DFT results

DD-PBE0 on HSE06 geometries run on beta-Si3N4 (space group P63/m), interstitial Si, charge +3, spin 1/2, about Cs symmetry, nucleus: Si with 3 N at 1.74 to 1.93 Å and 1 Si at 2.46 Å, part of the defect and with the most spin finished: net spin on the atom (in its Voronoi cell) = 0.566 electrons
PBEsol on HSE06 geometries run on zinc-blende SiGe (space group F-43m), B on Si's site next to a vacancy of Si, an ordered alloy, charge -1, spin 1, about Cs symmetry, nucleus: Si with 4 Ge at 2.40 to 2.42 Å, 2.42 Å from the atom with the most spin, mean of 2 alike finished: net spin on the atom (in its Voronoi cell) = 0.054 electrons
PBEsol on HSE06 geometries run on rutile titanium dioxide, substitutional Cu impurity at the Ti site (Cu_Ti), charge +2, spin 5/2, about C1 symmetry, nucleus: Cu with 6 O at 1.95 to 1.97 Å, part of the defect and with the most spin (remark: a lower, rearranged state exists; not a gapped ground state in this method) finished: net spin on the atom (in its Voronoi cell) = 0.951 electrons
PBEsol on HSE06 geometries run on diamond cubic Si (space group Fd-3m), interstitial vanadium (V, which isn't a vacancy), charge 0, spin 5/2, about Td symmetry, nucleus: Si with 4 Si at 2.31 to 2.41 Å and 1 V at 2.49 Å, 2.49 Å from the atom with the most spin, mean of 4 alike (remark: the ground state is unsure) finished: net spin on the atom (in its Voronoi cell) = 0.163 electrons
PBEsol on HSE06 geometries run on o-hafnium oxide (space group Pca2₁), O-H pair (Oᵢ–Hᵢ), charge 0, spin 1/2, about C1 symmetry, nucleus: Hf with 8 O at 2.07 to 2.25 Å, 2.22 Å from the atom with the most spin (remark: this charge is never the stable one; the electron may be partly the host's own) finished: net spin on the atom (in its Voronoi cell) = -0.006 electrons
DD-PBE0 on HSE06 geometries run on low quartz (silica), Ge-Al pair (Ge_Si–Al_Si), charge 0, spin 1/2, about C1 symmetry, nucleus: Si with 4 O at 1.60 to 1.62 Å, 3.89 Å from the atom with the most spin (remark: HSE06, which gave the structure, may spread the hole too far) finished: net spin on the atom (in its Voronoi cell) = 0.000 electrons
PBEsol on HSE06 geometries run on sinoite (disilicon dinitride oxide), substitutional Sn impurity at the Si site (Sn_Si), charge -1, spin 1/2, about C1 symmetry, nucleus: Sn with 1 O at 2.02 Å and 3 N at 2.05 to 2.11 Å, part of the defect and with the most spin (remark: this charge is never the stable one) finished: net spin on the atom (in its Voronoi cell) = 0.404 electrons
r2SCAN on HSE06 geometries run on HfSiO4 (space group I41/amd), vacancy of O next to interstitial H, charge 0, spin 1/2, about Cs symmetry, nucleus: Si with 4 O at 1.62 Å, 7.27 Å from the atom with the most spin (remark: this charge is never the stable one) finished: net spin on the atom (in its Voronoi cell) = 0.004 electrons
PBEsol on HSE06 geometries run on wurtzite aluminum nitride, substitutional P impurity at the Al site (P_Al), charge +1, spin 1/2, about Cs symmetry, nucleus: P with 4 N at 1.75 to 1.84 Å, part of the defect and with the most spin (remark: this charge is never the stable one) finished: net spin on the atom (in its Voronoi cell) = 0.327 electrons
DD-PBE0 on HSE06 geometries run on 4H-silicon carbide, N-N pair (Nᵢ–Nᵢ), 4H polytype, charge -1, spin 1/2, about C1 symmetry, nucleus: Si with 4 C at 1.90 to 1.99 Å and 1 N at 1.97 Å, 1.97 Å from the atom with the most spin (remark: this charge is never the stable one) finished: net spin on the atom (in its Voronoi cell) = 0.011 electrons
DFT-HSE06 run on ZB gallium arsenide, vacancy-N pair (V_As–N_As), charge 0, spin 1/2, about C1 symmetry, nucleus: Ga with 4 As at 2.45 to 2.46 Å, 4.09 Å from the atom with the most spin (remark: this charge is never the stable one) finished: net spin on the atom (in its Voronoi cell) = 0.022 electrons, net s spin on the atom (in its PAW sphere) = 0.006 electrons, net p spin on the atom (in its PAW sphere) = 0.010 electrons, net d spin on the atom (in its PAW sphere) = 0.003 electrons